Calculated properties

[r2SCAN on HSE06 geometries] anatase TiO2 [I41/amd], Co on Ti's site, charge -1, spin 2, about Cs symmetry, nucleus: Ti with 6 O at 1.87 to 2.00 Å, 3.78 Å from the atom with the most spin: integrated spin magnetization in the atom's Voronoi volume = 0.021 electrons
[r2SCAN on HSE06 geometries] θ-aluminum oxide [C2/m], Hf-Hf pair (Hf_Al–Hf_Al), charge +1, spin 1/2, on the Al site with 6 O at a mean 1.93 Å and the Al site with 6 O at a mean 1.93 Å, about Cs symmetry, nucleus: Al with 4 O at 1.74 to 1.78 Å, 3.28 Å from the atom with the most spin, mean of 2 alike: integrated spin magnetization in the atom's Voronoi volume = 0.002 electrons
[r2SCAN on HSE06 geometries] rutile SnO2 [P42/mnm], Ta on Sn's site next to Zn on Sn's site, charge 0, spin 1/2, about Cs symmetry, nucleus: Sn with 6 O at 2.01 to 2.08 Å, 4.7 Å from the atom with the most spin: integrated spin magnetization in the atom's Voronoi volume = -0.001 electrons
[HSE06] zinc-blende gallium(III) phosphide [F-43m], H-vacancy pair (H_i–Vac_Ga), charge -1, spin 1/2, about Cs symmetry, nucleus: Ga with 4 P at 2.35 to 2.38 Å, 2.35 Å from the atom with the most spin, mean of 2 alike: integrated spin magnetization in the atom's Voronoi volume = 0.012 electrons, s-orbital spin population in the atom's PAW sphere = -0.003 electrons, integrated d spin density inside the atomic PAW sphere = 0.011 electrons
[HSE06] 4H-SiC [P63mc], Mg on Si's site next to vanadium (V, which isn't a vacancy) on Si's site, 4H polytype, charge -2, spin 1/2, on the quasi-cubic site of Si and the quasi-cubic site of Si, about C1 symmetry, nucleus: Si with 4 C at 1.85 to 1.89 Å, 3.1 Å from the atom with the most spin: integrated spin magnetization in the atom's Voronoi volume = 0.007 electrons, s-orbital spin population in the atom's PAW sphere = 0.003 electrons, p-projected spin magnetization within the atom's PAW sphere = 0.004 electrons
[r2SCAN on HSE06 geometries] h-boron nitride, vacancy-C pair (Vac_N–C_B), at the measured lattice, charge +1, spin 1/2, about C2v symmetry, nucleus: C with 2 N at 1.32 Å, part of the defect and with the most spin: integrated spin magnetization in the atom's Voronoi volume = 0.585 electrons
[PBEsol on HSE06 geometries] zinc-blende GaAs [F-43m], Ga on As's site next to N on As's site, charge +1, spin 1/2, about C1 symmetry, nucleus: Ga with 3 As at 2.43 to 2.45 Å and 1 Ga at 2.56 Å, 2.56 Å from the atom with the most spin: integrated spin magnetization in the atom's Voronoi volume = 0.152 electrons
[HSE06] monoclinic ZrO2 [P21/c], Au on Zr's site, charge +2, spin 1/2, about C1 symmetry, nucleus: Au with 6 O at 1.96 to 2.07 Å, part of the defect, 2.89 Å from the atom with the most spin: integrated spin magnetization in the atom's Voronoi volume = -0.003 electrons, s-orbital spin population in the atom's PAW sphere = -0.001 electrons, p-projected spin magnetization within the atom's PAW sphere = -0.002 electrons, integrated d spin density inside the atomic PAW sphere = -0.002 electrons